Computed values

| compound | symmetry | system | theory | surface energy [J/m2] |
|---|---|---|---|---|
| manganese boride MnB₄ | Immm, no. 71 | (1 1 0) surface plane, outermost layer 2 B, subsurface Mn | r2SCAN | 2.1 |
| La2Ti2SiO9 | C2/m | (010) surface, ending in Ti (out of TiO4) over 4 O (out of TiO4) and O | r2SCAN | 1.3 |